Calculated properties

the gas-phase reaction MoOCl4 + Si(OOH)(OSiH3)3 → Mo(OOSi(OSiH3)3)(OH)Cl4, second reactant: a molecular model of a hydroperoxide; surface modeled: silica by ωB97X-D3(BJ) => Mo partial charge in the first reactant (Hirshfeld scheme) 0.82 e, length of the reacting H–O bond in the second reactant 0.97 Å, H-O Mayer BO (reacting bond, reactant 2) 0.96
the gas-phase reaction MoOF4 + SiH(OSiH3)3 → Mo(Si(OSiH3)3)(OH)F4, second reactant: a molecular model of a hydride; surface modeled: silica by ωB97X-D3(BJ) => Mo partial charge in the first reactant (Hirshfeld scheme) 1.13 e, length of the reacting H–Si bond in the second reactant 1.47 Å, H-Si Mayer BO (reacting bond, reactant 2) 0.97
formation of Mo(CH3O)(OH)Br2 from MoO2Br2 and CH4 via gas-phase addition by ωB97X-D3(BJ) => Mo partial charge in the first reactant (Hirshfeld scheme) 0.83 e, length of the reacting H–C bond in the second reactant 1.10 Å, H-C Mayer BO (reacting bond, reactant 2) 1.00
gas-phase reaction MoOCl4 + Si(NH2)(OSiH3)3 → Mo(NHSi(OSiH3)3)(OH)Cl4, second reactant: a molecular model of an amino group on oxide; surface modeled: silicon oxynitride by ωB97X-D3(BJ) => Mo partial charge in the first reactant (Hirshfeld scheme) 0.82 e, length of the reacting H–N bond in the second reactant 1.01 Å, H-N Mayer BO (reacting bond, reactant 2) 0.93
the gas-phase oxidative addition MoCp2 + SiH2Cl2 → Mo(SiH2Cl)Cp2Cl by ωB97X-D3(BJ) => Mo partial charge in the first reactant (Hirshfeld scheme) 0.36 e, length of the reacting Si–Cl bond in the second reactant 2.04 Å, Si-Cl Mayer BO (reacting bond, reactant 2) 1.18, charge on the silicon centre in the second reactant by Hirshfeld partitioning 0.35 e
the gas-phase oxygen transfer MoI4 + N2O → MoOI4 + N2 by ωB97X-D3(BJ) => Mo partial charge in the first reactant (Hirshfeld scheme) 0.34 e, length of the reacting N–O bond in the second reactant 1.18 Å, N-O Mayer BO (reacting bond, reactant 2) 1.74, second reactant's Hirshfeld charge on the reaction-site nitrogen atom 0.22 e
the gas-phase oxidative addition MoCp2 + SiH2Cl2 → MoH(SiHCl2)Cp2 by ωB97X-D3(BJ) => Mo partial charge in the first reactant (Hirshfeld scheme) 0.36 e, length of the reacting Si–H bond in the second reactant 1.47 Å, Si-H Mayer BO (reacting bond, reactant 2) 0.94, charge on the silicon centre in the second reactant by Hirshfeld partitioning 0.35 e
gas-phase reaction MoOCl4 + Si(OH)(CH3)(OSiH3)2 → Mo(OSi(CH3)(OSiH3)2)(OH)Cl4, second reactant: a molecular model of a silanol beside a methyl; surface modeled: a low-k organosilicate by ωB97X-D3(BJ) => Mo partial charge in the first reactant (Hirshfeld scheme) 0.82 e, length of the reacting H–O bond in the second reactant 0.96 Å, H-O Mayer BO (reacting bond, reactant 2) 0.93
gas-phase reaction MoO2Br2 + HOSiH2OSiH2OH → MoO(OSiH2OSiH2OH)(OH)Br2, second reactant: a molecular model of a pair of neighbouring silanols; surface modeled: silica by ωB97X-D3(BJ) => Mo partial charge in the first reactant (Hirshfeld scheme) 0.83 e, H-O distance (shorter reacting bond in the second reactant) 0.96 Å, H-O Mayer bond order (shorter reacting bond in the second reactant) 0.94, H-O distance (longer reacting bond in the second reactant) 0.97 Å, H-O Mayer bond order (longer reacting bond in the second reactant) 0.93
gas-phase HCl activation by MoI4 through oxidative addition to yield MoHClI4 by ωB97X-D3(BJ) => Mo partial charge in the first reactant (Hirshfeld scheme) 0.34 e, length of the reacting Cl–H bond in the second reactant 1.28 Å, Cl-H Mayer BO (reacting bond, reactant 2) 0.99, charge on the chlorine centre in the second reactant by Hirshfeld partitioning -0.13 e
gas-phase reaction MoO2Br2 + SiH3NHSiH3 → MoO(N(SiH3)2)(OH)Br2, second reactant: a molecular model of an imide bridge; surface modeled: silicon nitride by ωB97X-D3(BJ) => Mo partial charge in the first reactant (Hirshfeld scheme) 0.83 e, length of the reacting H–N bond in the second reactant 1.01 Å, H-N Mayer BO (reacting bond, reactant 2) 0.91
formation of MoO(OH)Br2I from MoO2Br2 and HI via gas-phase addition by ωB97X-D3(BJ) => Mo partial charge in the first reactant (Hirshfeld scheme) 0.83 e, length of the reacting H–I bond in the second reactant 1.61 Å, H-I Mayer BO (reacting bond, reactant 2) 0.99
gas-phase reaction MoOF4 + B(OH)(OSiH3)2 → Mo(OB(OSiH3)2)(OH)F4, second reactant: a molecular model of boron's hydroxyl; surface modeled: silica by ωB97X-D3(BJ) => Mo partial charge in the first reactant (Hirshfeld scheme) 1.13 e, length of the reacting H–O bond in the second reactant 0.96 Å, H-O Mayer BO (reacting bond, reactant 2) 0.91
gas-phase reaction MoOCl4 + Si(OH)2(OSiH3)2 → Mo(OSi(OH)(OSiH3)2)(OH)Cl4, second reactant: a molecular model of a geminal silanol; surface modeled: silica by ωB97X-D3(BJ) => Mo partial charge in the first reactant (Hirshfeld scheme) 0.82 e, length of the reacting H–O bond in the second reactant 0.96 Å, H-O Mayer BO (reacting bond, reactant 2) 0.93
gas-phase Si2H6 activation by MoBr4 through oxidative addition to yield Mo(SiH3)2Br4 by ωB97X-D3(BJ) => Mo partial charge in the first reactant (Hirshfeld scheme) 0.49 e, length of the Si-Si bond of the second reactant that undergoes reaction 2.33 Å, Mayer bond order of the reacting Si–Si bond in the second reactant 0.95, second reactant's Hirshfeld charge on the reaction-site silicon atom 0.2 e
formation of Mo(OH)Cl4I from MoOCl4 and HI via gas-phase addition by ωB97X-D3(BJ) => Mo partial charge in the first reactant (Hirshfeld scheme) 0.82 e, length of the reacting H–I bond in the second reactant 1.61 Å, H-I Mayer BO (reacting bond, reactant 2) 0.99
formation of Mo(OH)ClF4 from MoOF4 and HCl via gas-phase addition by ωB97X-D3(BJ) => Mo partial charge in the first reactant (Hirshfeld scheme) 1.13 e, length of the reacting H–Cl bond in the second reactant 1.28 Å, H-Cl Mayer BO (reacting bond, reactant 2) 0.99
formation of MoH(OH)Cl3 from MoOCl3 and H2 via gas-phase addition by ωB97X-D3(BJ) => Mo partial charge in the first reactant (Hirshfeld scheme) 0.76 e, length of the H-H bond of the second reactant that undergoes reaction 0.76 Å, Mayer bond order of the reacting H–H bond in the second reactant 1.00
the gas-phase addition MoOCl3 + H2O → Mo(OH)2Cl3 by ωB97X-D3(BJ) => Mo partial charge in the first reactant (Hirshfeld scheme) 0.76 e, length of the reacting H–O bond in the second reactant 0.96 Å, H-O Mayer BO (reacting bond, reactant 2) 1.00
gas-phase reaction Mo(CO)5 + cyclo[NHSiH2NHSiH2] → MoH(cyclo[NSiH2NHSiH2])(CO)5, second reactant: a molecular model of a silazane ring of two Si; surface modeled: silicon nitride by ωB97X-D3(BJ) => Mo partial charge in the first reactant (Hirshfeld scheme) 0.27 e
the gas-phase addition MoO2I2 + HI → MoO(OH)I3 by ωB97X-D3(BJ) => Mo partial charge in the first reactant (Hirshfeld scheme) 0.75 e, length of the reacting H–I bond in the second reactant 1.61 Å, H-I Mayer BO (reacting bond, reactant 2) 0.99
formation of Mo(HCOO)(OH)I2 from MoO2I2 and HCHO via gas-phase addition by ωB97X-D3(BJ) => Mo partial charge in the first reactant (Hirshfeld scheme) 0.75 e, length of the reacting H–C bond in the second reactant 1.12 Å, H-C Mayer BO (reacting bond, reactant 2) 0.94
formation of MoH(OH)F4 from MoOF4 and H2 via gas-phase addition by ωB97X-D3(BJ) => Mo partial charge in the first reactant (Hirshfeld scheme) 1.13 e, length of the H-H bond of the second reactant that undergoes reaction 0.76 Å, Mayer bond order of the reacting H–H bond in the second reactant 1.00
gas-phase reaction Mo(CO)5 + HOSiH2OSiH2OH → MoH(OSiH2OSiH2OH)(CO)5, second reactant: a molecular model of a pair of neighbouring silanols; surface modeled: silica by ωB97X-D3(BJ) => Mo partial charge in the first reactant (Hirshfeld scheme) 0.27 e, length of the reacting H–O bond in the second reactant 0.97 Å, H-O Mayer BO (reacting bond, reactant 2) 0.93
gas-phase reaction MoOF4 + Si(OH)(CH3)(OSiH3)2 → Mo(OSi(CH3)(OSiH3)2)(OH)F4, second reactant: a molecular model of a silanol beside a methyl; surface modeled: a low-k organosilicate by ωB97X-D3(BJ) => Mo partial charge in the first reactant (Hirshfeld scheme) 1.13 e, length of the reacting H–O bond in the second reactant 0.96 Å, H-O Mayer BO (reacting bond, reactant 2) 0.93
gas-phase reaction MoOF4 + HOSiH2OSiH2OH → Mo(OSiH2OSiH2OH)(OH)F4, second reactant: a molecular model of a pair of neighbouring silanols; surface modeled: silica by ωB97X-D3(BJ) => Mo partial charge in the first reactant (Hirshfeld scheme) 1.13 e, H-O distance (shorter reacting bond in the second reactant) 0.96 Å, H-O Mayer bond order (shorter reacting bond in the second reactant) 0.94, H-O distance (longer reacting bond in the second reactant) 0.97 Å, H-O Mayer bond order (longer reacting bond in the second reactant) 0.93